Simulation summary

r²SCAN+rVV10 run on α-cristobalite SiO2(101) with 4.9 single silanols per nm², reaction O-Sb(NMe2)2* + H2O → O-Sb(NMe2)(OH)* + HNMe2 (co-reactant's ligand exchange; following O-H* + Sb(NMe2)3 → O-Sb(NMe2)2* + HNMe2; the grafted Sb is bonded to one O of the surface), 1.63 nm² cell (remark: not checked against measurements; other bonds change too) finished: reaction energy ΔE, separated reactants → separated products = -0.30 eV, energy change from separated reactants to products still adsorbed on the surface = -0.75 eV, desorption energy E_des (gaseous product) = 0.45 eV
TASK on r²SCAN geometries run on InGaZnO4 (R3m) with Ti on 4% of the Zn sites (4.9×10²⁰ cm⁻³), crystal with Ga and Zn in separate layers, periodic array of neutral dopants, at the undoped r2SCAN lattice, no spin-orbit coupling (remark: not checked against measurements) finished: number of free electrons per dopant atom = 2
HISS run on vacant O site in amorphous In–Mg oxide (In:Mg = 5:1), mean across sites, EF at CBM, reservoir ½O₂ (remark: a learned potential made the glass; not checked against measurements; some of its traps are shallow in r2SCAN, and may ionise in a larger cell) finished: E_f (q = 0) = 3.79 eV
PBEsol on HSE06 geometries run on cubic Y2O3 in Ia-3, F on O's site next to N on O's site, charge +1, spin 1/2, about C1 symmetry, nucleus: O with 4 Y at 2.26 to 2.30 Å, 2.95 Å from the atom with the most spin finished: ¹⁷O hyperfine coupling (Axx + Ayy + Azz)/3 = -3.34 MHz, anisotropic part b of the ¹⁷O hyperfine interaction (A∥ = a_iso + 2b) = -5.60 MHz, ¹⁷O NQCC = -0.51 MHz, Voronoi spin population of the atom = 0.035 electrons
RPBE//rev-vdW-DF2 run on elementary step N₂O* → NO* + N* on EtCp-covered Rh(111) (1.9 EtCp nm⁻²), cell cross-section 1.57 nm^2 (remark: not checked against measurements) finished: energy change of the surface reaction, each species adsorbed on its own = -1.66 eV
dielectric-dependent r²SCAN hybrid on r²SCAN geometries run on GaAs in F-43m, perfect screw dislocation, Burgers vector 1/2⟨110⟩, line along ⟨110⟩, lowest core structure found, dipole array with cores 20 Å apart (remark: not checked against measurements; a split core, whose energy depends on the cell; the lowest core is split in two, so its energy depends on the cell) finished: line energy of the dislocation, sum of core energy and elastic strain energy = 0.792 eV/Å
r²SCAN ΔSCF on HSE06 geometries run on amorphous Al2O3 on amorphous InGaZn4O7, O atom (bonded to 1 H at 0.98 Å and 2 Al at 1.82 to 1.91 Å; bonded to the added H; 1.8 Å into the amorphous Al2O3 from the interface) at an O vacancy with added 2 H (charge +4; 1.6 Å into the amorphous Al2O3 from the interface) in a stack (remark: atoms' shifts narrowly missed their lab check; one small model of the interface; includes a wider rearrangement of the stack; atoms move off their sites; the passivant doesn't stay bonded at the defect) finished: ΔBE(O 1s) vs. the interior mean of defect-free amorphous Al₂O₃ = 3.16 eV
LAK on r²SCAN geometries run on amorphous In-Zn-O with In:Zn = 5:1, O atom (bonded to 3 In and 1 Zn at 2.03 to 2.39 Å), pristine structure from quench run 4 (remark: such values missed their lab check; a learned potential made the glass) finished: ¹⁷O quadrupolar coupling constant C_Q = 4.26 MHz
r2SCAN meta-GGA run on amorphous Ga2O3, O atom (bonded to 3 Ga; 3.26 Å from the defect) at interstitial H (charge -1; as H on metal; nearest metals Ga at 1.6 Å, Ga at 2.3 Å, Ga at 3.0 Å, Ga at 3.1 Å and Ga at 3.2 Å) (remark: not checked against measurements; a learned potential made the glass; usually not the lowest form at this charge; without the cell's charged background, about 0.2 eV higher per unit of positive charge; with the core hole its sign may differ) finished: ΔEB(O 1s, initial state) with respect to the pristine-film O average = 0.21 eV, initial-state ΔBE(O 1s) vs. the same atom without the defect = -0.02 eV
r²SCAN+rVV10 run on clean Si₀.₅Ge₀.₅(100) p(2×2) with asymmetric dimers, etch step (*Ge)(*GeF)(*Si)SiF → (*Ge)(*Si)SiF2 + *Ge (F moving from its neighbour; once the site has reacted with 1 F2), supercell cross-section 1.22 nm² (remark: this method missed its lab check on barriers; one random arrangement of the alloy) finished: activation energy = 1.12 eV, reverse barrier = 1.02 eV
HISS run on SiO₂/Si(001) interface (model 2), Si dangling bond (backed by three Si, a model of the Pb1 centre) near the interface, 1.1 Å into the Si from interface 2, total charge 0, reaction: Si• + HF → Si-F + H (remark: one path at one site in one model; an end point may not be fully relaxed; not checked against measurements) finished: total-energy change from separated reactants to separated products = 0.44 eV
ωB97M-V/SMD//B3LYP-D4 run on aqueous cleavage of the Si-N bond of Si(OPO(OH)2)(OH)2-NHSiH3 (a cluster model of nitride in phosphoric acid) by H3PO4 with H3O⁺, microsolvated by 3 additional H2O, c(preassociated etchant) = 1 mol/L, competing associative path, not the lowest path found (remark: this method missed its lab check; ωB97M-V's Si-N barriers are far below those from measured etch rates) finished: Gibbs free energy barrier at 25 °C (largest rise from the reactants or any preceding minimum) = 31.3 kJ mol⁻¹